First-principles data

With r2SCAN, we obtain for the (310) facet of CsCl-type BeCo a surface energy of 2.4 J m⁻².
Calculations on CaNS₂Y₂ (P3̄m1) with r2SCAN yield a bulk modulus B of 101 GPa.
Calculations on CuLa₃O₆ (P2/m) with r2SCAN+U yield a rigidity modulus of 53 GPa and a Young modulus of 141 GPa.
With r2SCAN, we obtain for the (010) facet of O₄RuZn (P2/c) a surface energy of 0.6 J m⁻².